Calculated properties

tetragonal O6RuSr2Zr [I4/m] (-1% biaxial strain parallel to (001)) was studied in MACE-MPA-0 (machine-learned potential), where its total energy per atom referenced to zero strain equals 2.180 meV atom⁻¹ and its mean in-plane stress (negative in compression) equals -2.600 GPa. hexagonal CaFeP [P-6m2] was studied in DFT-PBE, where its net magnetization equals 0.59 μB/atom. tetragonal CaFeMnP2 [I-4m2] (-1% biaxial strain parallel to (001)) was studied in PET-OMat-S (machine-learned potential), where its cell volume per atom equals 14.5 Å³ per atom. A sheet of MnBiSbS4 was studied in DFT-PBE, where its net magnetization equals 0.71 μB/atom.